DFT results

We ran r2SCAN+rVV10 on the band of the bend of OH bonded to Sn (6 modes per cell) on hydroxylated rutile SnO2(110), with 4.7 terminal OH and 4.7 bridging OH per nm² (1.3 nm² cell) (remark: not checked against measurements) and found that its out-of-plane IR intensity per cell is 120 km/mol.
When the reaction CH3CHCH2* → CH3CHCH* + H* on Si-terminated NbSi2(10-12) is calculated with harmonic transition-state theory on r2SCAN+rVV10//rev-vdW-DF2 (remark: the same calculation in rev-vdW-DF2 missed its lab check on barriers), the base-10 logarithm of the forward reaction rate constant in s⁻¹ at 200 °C is 4.5, the base-10 logarithm of the forward reaction rate constant in s⁻¹ at 300 °C is 6.1, the base-10 logarithm of the forward reaction rate constant in s⁻¹ at 400 °C is 7.1, the log10 of the site-normalized backward rate constant in s⁻¹ at unit coverages, 300 °C is 2.6 and the log10 of the fraction of gas-phase collisions with the surface that lead to reaction at 300 °C is -1.1.
We ran HISS on a silicon dangling bond back-bonded to one silicon and two germanium atoms near the interface of HfO2/SiO2 on Si0.75Ge0.25(001) biaxially strained to match silicon (0.6 Å into the Si0.75Ge0.25 from interface 4, lower (001) face of Si0.75Ge0.25 against SiO2) (remark: one site in one model; the same calculation in HSE06 failed its lab check on Si and SiC) and found that its ε(0/-1) − E_VBM, Si0.75Ge0.25 is 0.81 eV.
When the aqueous cleavage of the Si-O bond of C6H18O3Si3 (SMILES C[Si]1(C)O[Si](C)(C)[O:2][Si:1](C)(C)O1, between its mapped atoms) by OH⁻ (3 additional explicit water molecules, 1 M etchant, associative mechanism) is calculated with ωB97M-V/C-PCM//B3LYP-D4 (remark: this method missed its lab check), the largest free energy barrier at 25 °C measured from the reactants or any preceding minimum is 71.4 kJ/mol and the common logarithm of the transition-state theory (TST) rate per bond per second in 1 molar etchant at 25 °C is 0.3.
When an Os-on-Ga substitution in monoclinic InGaZnO4 (space group P2/m) (ordered-cation model, N↑ − N↓ equivalent to 2 μB at q = +3 and 1 μB at q = +2) is calculated with hybrid DFT (HSE06), the mass-weighted displacement ΔQ between charge states +3 and +2 is 2.49 amu^½ Å and the maximum ionic displacement between the +3 and +2 charge states is 0.21 Å.
We ran ωB97M-V//PBE0-D3(BJ) on the gas-phase reaction MoHF5 → MoF4 + HF (remark: not checked against measurements) and found that its enthalpy of reaction at 298 K is -63.9 kJ/mol, its Gibbs free energy change of the reaction at 298 K and 1 bar is -113 kJ/mol, its Gibbs free energy change of the reaction at 500 K and 1 bar is -146 kJ/mol and its Gibbs free energy change of the reaction at 700 K and 1 bar is -177 kJ/mol.
We ran ωB97M-V/SMD//B3LYP-D4 on aqueous Si–N cleavage of the Si(NH2)2(OH)-NH2 cluster model of SiN_x with water as the reactant and H3PO4 as the promoter (3 additional explicit water molecules, 1 M etchant, associative mechanism) (remark: this method missed its lab check) and found that its ΔE_elec of the product complex vs. separated reactants is -207.2 kJ/mol.
When a free-standing (111) film of 5 cation layers cut from polar orthorhombic (Pca21) HfO2 (polar axis c, with 1 × (OH⁻ added on the positive face and H⁺ added on the negative face) per 45 Å² cell) is calculated with r2SCAN+rVV10 (remark: not checked against measurements), the layer-averaged cation Bader charge (cation layer 1, numbered from the positive face of the polarisation) is 2.64 e, the layer-averaged cation Bader charge (cation layer 2, numbered from the positive face of the polarisation) is 2.66 e, the layer-averaged cation Bader charge (cation layer 3, numbered from the positive face of the polarisation) is 2.67 e, the layer-averaged cation Bader charge (cation layer 4, numbered from the positive face of the polarisation) is 2.67 e and the layer-averaged cation Bader charge (cation layer 5, numbered from the positive face of the polarisation) is 2.64 e.
We ran hybrid DFT (HSE06) on interstitial H in non-crystalline In-Zn oxide of metal ratio In:Zn = 2:1 (site-averaged (7 sites) with 1 In + 1 Zn in the surrounding shell) (remark: a learned potential made the glass; not checked against measurements; in r2SCAN it would probably ionise first at some sites; a larger cell would probably lower r2SCAN's barrier at some sites) and found that its easiest single-hop barrier for hydrogen migration among the metal cations, charge state -1 is 0.86 eV.
When the gas-phase dissociative ionization e⁻ + WCl5(NEtMe) → WCl5⁺ + NEtMe + 2 e⁻ is calculated with PBE0-D3(BJ)//ωB97X-D3(BJ) (remark: not checked against measurements), the thermochemical onset at 0 K is 10.64 eV.
We ran B2GP-PLYP-D3(BJ)//ωB97X-D3(BJ) on the DEA reaction of an isolated Bi(SiH3) molecule yielding Bi⁻ and neutral SiH3 (remark: not checked against measurements) and found that its thermochemical onset at 0 K is 0.97 eV.
When the reaction O(surface) + 2 HCl(g) → 2 Cl(surface) + H2O(g) on a-TiO2(101) (a = anatase), initially bare, with 7.8 O per nm² each replaced by 2 Cl (1.16 nm^2 surface supercell) is calculated with HSE06//r2SCAN+rVV10 (remark: not checked against measurements; a rebuilt layer, which a real surface needn't reach), the average reaction energy from zero to this coverage is -0.29 eV and the mean energy change of the reaction on going from 5.2 nm⁻² to this coverage is -0.16 eV.
We ran r2SCAN+rVV10 on the rutile polymorph of TiO2 ((100) film strained 50% of the way to the lattice of WO2, space group Pnnm, the ideal rutile cell's axes) (remark: this method missed its lab check; its symmetry isn't settled; r2SCAN+rVV10 missed a lab check of how strain shifts anatase's soft mode; undoped rutile TiO2 comes out much too soft) and found that its frequency of the soft mode polarized along a is 130 cm-1, its frequency of the soft mode polarized along b is 103 cm-1, its polar soft-mode frequency ωSM along c is 149 cm-1, its Δε_soft/ε_ion along a is 0.98, its relative contribution of the soft mode to the lattice dielectric constant along b is 0.99 and its soft-mode share of the c-axis lattice permittivity is 1.
When the decomposition of surface-bound C2H6 to 2 surface-bound CH3 fragments on aluminum/nickel-terminated NiAl(110) is calculated with RPBE//rev-vdW-DF2 (remark: not checked against measurements), the ΔE_rxn (species adsorbed separately) is 1.58 eV.
We ran r2SCAN+rVV10 on the reaction H(surface) + HBr(g) → Br(surface) + H2(g) on Si(100)-(2×1), with one H on each dimer atom, after replacing 1.7 H per nm² by Br (1.18 nm² cell) (remark: this method missed its lab check on metals) and found that its average reaction energy from zero to this coverage is -0.92 eV and its mean energy change of the reaction on going from 0.8 nm⁻² to this coverage is -0.92 eV.
When the reaction C2H3O2* + NH3 → AcOH + NH2* at a full inhibitor layer of acetic acid (bound by AcOH → C2H3O2* + ½ H2; 7.6 per nm²) on bare Ru(0001) surface (supercell area 1.57 nm², p_gas = 10 Pa) is calculated with transition-state theory on rev-vdW-DF2//r2SCAN+rVV10 (remark: r2SCAN+rVV10 missed its lab check on layers' densities and losses; includes a rearrangement of the surface), the activation energy for reaction out of the adsorbed state from the Arrhenius equation at 250 °C is 1.24 eV and the base-10 logarithm of the unimolecular rate constant from the adsorbed state in s⁻¹ at 250 °C is 1.9.